Simulation summary

Fm-3m TiN(100) on P-31m CdAs2O6(10-10) by r²SCAN+rVV10 (remark: this method failed a lab check: work of separation) => work of separation 2.82 J/m²
R-3m Ca2PI (10-11)/Fm-3m CaF2 (111) junction, fit 2 by r²SCAN+rVV10 => work of separation 0.388 J/m², shortest distance across 2.22 Å, interface dipole 0.389 eV
Ca3Ti deposited on a-HfO2 by r²SCAN with HSE06 band edges (remark: a learned potential made the glass; doubtful) => hole barrier 4.64 eV
Tm6Fe2Cd [Immm] by r2SCAN (remark: 4f levels left out) => computed band gap 0.0 eV